Computed values

According to LDA, RbKCaPbO4 (space group P2/m) (remark: doubtful: it includes the strain energy of another functional's geometry) has an energy of mixing from K2CaPbO4 and Rb2CaPbO4 in the P2/m structure of 18.72 meV/atom.